Computed values

Calculations on Au2LaSr (Amm2) with r2SCAN yield a R(450 nm) of 36 %, a R(550 nm) of 51 %, a R(633 nm) of 60 % and a R(650 nm) of 61 %.